DFT results

With DFT (LDA), we obtain for zinc-blende BeSe (space group F-43m) (+3% biaxial strain in the (001) plane) a V/N of 17.0 Å³/atom.
With DFT (PBEsol), we obtain for TiMn2Ga (space group Fm-3m) (-1.2% biaxial strain in the (001) plane) a lowest optical-branch frequency at the BZ center (negative for an imaginary mode) of 213.4 cm-1.
With SevenNet-l3i5 (machine-learned potential), we obtain for LiRb2TeF (space group P4/mmm) an elastic stiffness constant C11 of 43.26 GPa, an elastic stiffness constant C12 of 2.71 GPa, an elastic stiffness constant C13 of 18.63 GPa, an elastic stiffness constant C33 of 35.38 GPa and an elastic stiffness constant C44 of 20.40 GPa.
With CHGNet 0.3.0 (machine-learned potential), we obtain for BaPbLu4O8 (space group Amm2, orthorhombic) (-1.5% biaxial strain in the (001) plane) a V/N of 14.6 Å³/atom.
With DFT (PBEsol), we obtain for In3BN2P2 (space group P-4m2, tetragonal) (+1.5% biaxial strain in the (001) plane, other dimensions held) an electronic density of states near the Fermi level (within about 0.2 eV) of 0.118 states/eV per atom, a strain energy of 5.469 meV/atom and a mean in-plane stress σ_∥ (positive = tensile) of 3.429 GPa.
With AM05, we obtain for AgAu (space group P4/nmm, tetragonal) (on the lattice of AgIn) (remark: doubtful) a ⟨v_F⟩ of 10.70 10⁵ m/s.
Calculations on NiCuSn4 (space group P4/mmm, tetragonal) (+2.4% shear strain between [110] and [001]) with DFT (PBEsol) yield an electronic density of states near the Fermi level (within about 0.2 eV) of 0.367 states/eV per atom, a strain energy of 0.892 meV/atom and a τ_shear of 0.569 GPa.
With DFT (r2SCAN), we obtain for AuIn3As2Te2 (space group P-4m2, tetragonal) a lowest optical-branch frequency at the BZ center (negative for an imaginary mode) of 15.72 cm-1.